Ta$_{4}$Ru$_{5}$Zn (No. 123) was studied in BEEF-vdW, where its density of states within about 0.4 eV of the Fermi level equals 0.862 states/eV per atom.
BaPtAuBiSb (No. 11) was studied in MS0, where its density of states within about 0.4 eV of the Fermi level equals 0.336 states/eV per atom.
Within PBEsol, neutral antisite Ni on the Pt sublattice in FeCoPtNi (No. 119) (periodic cell with 32 atoms) is found to have a density of states within about 0.4 eV of the Fermi level of 0.993 states/eV per atom, a spin polarisation near the Fermi level of -46.22 %, a net spin moment of the cell of 44.13 μB and a largest spin moment on one atom of 2.874 μB.
Within HSE06, a neutral Ni vacancy defect in Co$_{4}$Ni$_{3}$ (No. 176) (periodic cell with 28 atoms) (remark: doubtful: the cells may be in different spin or electronic states, so their differences needn't come from the stated change) is found to have a density of states within about 0.4 eV of the Fermi level of 0.278 states/eV per atom, a spin polarisation near the Fermi level of -24.12 %, a net spin moment of the cell of 39.87 μB and a largest spin moment on one atom of 2.153 μB.
A Pb-on-Mg substitution in MgYPd$_{2}$ (No. 123) (site fraction 1/8) was studied in r²SCAN+SOC, where its density of states within about 0.4 eV of the Fermi level equals 0.409 states/eV per atom.
Within HSE06, a Ta-on-Ag substitution in phi-AgIn$_{2}$ (No. 140) (site fraction 1/8) is found to have a density of states within about 0.4 eV of the Fermi level of 0.409 states/eV per atom.
Ti$_{5}$Se$_{4}$ (No. 87) was studied in SG4, where its density of states within about 0.4 eV of the Fermi level equals 0.734 states/eV per atom.
A Pt-on-Au substitution (8-fold site) in Mg$_{4}$Au$_{3}$Bi (No. 166) (with 8.33% platinum) was studied in HISS, where its density of states within about 0.4 eV of the Fermi level equals 0.234 states/eV per atom.
Within r²SCAN-L, neutral O in an interstitial position in BaPdGa (No. 194) (periodic cell with 24 atoms) is found to have a density of states within about 0.4 eV of the Fermi level of 0.704 states/eV per atom.
Within PBEsol, a neutral Ag vacancy defect (next to 4 Ag and 8 Au) in Au$_{7}$Ag$_{5}$ (No. 12) (periodic cell with 36 atoms) is found to have a density of states within about 0.4 eV of the Fermi level of 0.274 states/eV per atom.
Ta7Mo (Cmmm) was studied in AM05, where its density of states within about 0.4 eV of the Fermi level equals 1.199 states/eV per atom.
Within mBEEF, neutral antisite Au on the Sc sublattice (14-fold site) in Sc$_{4}$AuAg$_{2}$In (No. 166) (periodic cell with 32 atoms) is found to have a density of states within about 0.4 eV of the Fermi level of 0.637 states/eV per atom.